Task: estimate the r2SCAN-D4//ωB97X-D3(BJ) result for the gas-phase dissociative ionization e⁻ + dmamp → CH2NMe2⁺ + Me2CO + 2 e⁻ (parent molecule: 1-dimethylamino-2-methyl-2-propoxyl radical) (remark: not checked against measurements).
Answer: thermochemical onset at 0 K 5.56 eV

Task: estimate the r2SCAN-D4//ωB97X-D3(BJ) result for the gas-phase dissociative ionization e⁻ + Nb(NtBu)Cl → Nb(NtBu)⁺ + Cl + 2 e⁻ (remark: not checked against measurements).
Answer: thermochemical onset at 0 K 11.20 eV

Q: What does PBE0-D3(BJ)//ωB97X-D3(BJ) give for e + SiFCl2Br → Cl + SiFClBr+ + 2e (dissociative ionization, gas phase) (remark: not checked against measurements)?
A: The thermochemical onset at 0 K is 12.75 eV.

Q: What does ωB97M-V//ωB97X-D3(BJ) give for the gas-phase dissociative electron attachment e⁻ + B(OEt)2 → B(OEt)⁻ (as loosely held pieces) + OEt (remark: not checked against measurements; a structure keeps a stray imaginary mode)?
A: The thermochemical onset at 0 K is 2.61 eV.

Task: estimate the r2SCAN-D4//ωB97X-D3(BJ) result for gas-phase negative ion formation via e⁻ + CaCl2 → CaCl⁻ + Cl (remark: not checked against measurements).
Answer: thermochemical onset at 0 K 3.96 eV

Task: estimate the B2GP-PLYP-D3(BJ)//ωB97X-D3(BJ) result for the gas-phase dissociative ionization e⁻ + Te(SMe)2 → Te(SMe) + SMe⁺ + 2 e⁻ (remark: not checked against measurements).
Answer: thermochemical onset at 0 K 11.24 eV

Q: What does r2SCAN-D4//ωB97X-D3(BJ) give for the gas-phase dissociative ionization e⁻ + Sc(MeCp)3 → Sc(MeCp)2⁺ + MeCp + 2 e⁻ (remark: not checked against measurements)?
A: The thermochemical onset at 0 K is 7.86 eV.

Q: What does CCSD(T)//ωB97X-D3(BJ) give for e + RuCl2(OH) → Cl + RuCl(OH)+ + 2e (dissociative ionization, gas phase) (remark: not checked against measurements; a ground state's spin is unsure)?
A: The thermochemical onset at 0 K is 11.81 eV.

Task: estimate the ωB97M-V//ωB97X-D3(BJ) result for the gas-phase ion-pair formation e⁻ + TaCl4(OPh) → TaCl3(OPh)⁺ + Cl⁻ + e⁻ (remark: not checked against measurements).
Answer: thermochemical onset at 0 K 6.73 eV

Task: estimate the r2SCAN-D4//ωB97X-D3(BJ) result for the gas-phase dissociative ionization e⁻ + MgEt(OH) → Mg(OH)⁺ + C2H5 + 2 e⁻ (remark: not checked against measurements).
Answer: thermochemical onset at 0 K 9.57 eV

Q: What does ωB97M-V//ωB97X-D3(BJ) give for e + CBr2I → I + CBr2+ + 2e (dissociative ionization, gas phase) (remark: not checked against measurements)?
A: The thermochemical onset at 0 K is 10.45 eV.

Task: estimate the CCSD(T)//ωB97X-D3(BJ) result for gas-phase negative ion formation via e⁻ + SiFClBr → SiFCl⁻ + Br (remark: not checked against measurements).
Answer: thermochemical onset at 0 K 1.24 eV